{"compound": "Zr4N2O5", "space_group": "I4cm", "system": "-2% biaxial strain in the (110) plane", "method": "r2SCAN+rVV10", "elastic strain energy [meV atom⁻¹]": 12.59, "half-trace of the in-plane stress tensor (compression negative) [GPa]": -8.668}
{"compound": "AuAgCl6", "space_group": "P312", "system": "+0.75% biaxial strain in the (0001) plane", "method": "PET-MAD-S 1.6 (machine-learned potential)", "elastic strain energy [meV atom⁻¹]": 0.409, "half-trace of the in-plane stress tensor (compression negative) [GPa]": 0.366}
{"compound": "BaSrPbF6", "space_group": "Imm2", "system": "+2% uniaxial strain along [100]", "method": "PET-OMat-S (machine-learned potential)", "elastic strain energy [meV atom⁻¹]": 1.488, "uniaxial stress (tension positive) [GPa]": 1.295}
{"compound": "iridium (Ir)", "system": "+1.5% shear strain between [110] and [001]", "method": "GFN1-xTB (tight binding)", "elastic strain energy [meV atom⁻¹]": 1.434, "shear component of the stress tensor [GPa]": 1.827}
{"compound": "Zn4S2SeTe", "space_group": "P3m1", "system": "+1% uniaxial strain along [0001]", "method": "DFT-PBEsol", "elastic strain energy [meV atom⁻¹]": 0.631, "uniaxial stress (tension positive) [GPa]": 1.095}
{"compound": "orthorhombic potassium metaaluminate", "system": "+1.6% biaxial strain in the (001) plane, other dimensions held", "method": "r2SCAN+rVV10", "elastic strain energy [meV atom⁻¹]": 3.448, "half-trace of the in-plane stress tensor (compression negative) [GPa]": 2.355}
{"compound": "A15 Mo3Pt", "system": "+1% biaxial strain in the (001) plane", "method": "MACE-MPA-0 (machine-learned potential)", "elastic strain energy [meV atom⁻¹]": 4.466, "half-trace of the in-plane stress tensor (compression negative) [GPa]": 4.458}
{"compound": "ilmenite-type calcium metastannate", "system": "+2.25% shear strain between [1-100] and [11-20]", "method": "rigid-ion Morse (force field)", "elastic strain energy [meV atom⁻¹]": 1.447, "shear component of the stress tensor [GPa]": 1.543}
{"compound": "magnesium telluride (MgTe)", "space_group": "F-43m", "system": "+1% biaxial strain in the (110) plane", "method": "WC", "elastic strain energy [meV atom⁻¹]": 1.171, "half-trace of the in-plane stress tensor (compression negative) [GPa]": 0.546}
{"compound": "alpha-elemental nitrogen", "space_group": "Pa-3", "system": "+1.5% shear strain between [001] and [110]", "method": "PET-MAD-S 1.6+D3(BJ) (machine-learned potential)", "elastic strain energy [meV atom⁻¹]": -0.622, "shear component of the stress tensor [GPa]": 0.021}
{"compound": "lithium hexafluorostannate (Li2SnF6)", "space_group": "P321", "system": "+2% biaxial strain in the (10-10) plane", "method": "DFT-PBEsol", "elastic strain energy [meV atom⁻¹]": 1.796, "half-trace of the in-plane stress tensor (compression negative) [GPa]": 1.159}
{"compound": "Zr2Nb2Ge3", "space_group": "C2/m", "system": "+1.5% biaxial strain in the (001) plane", "method": "SevenNet-0 (machine-learned potential)", "elastic strain energy [meV atom⁻¹]": 3.791, "half-trace of the in-plane stress tensor (compression negative) [GPa]": 2.151}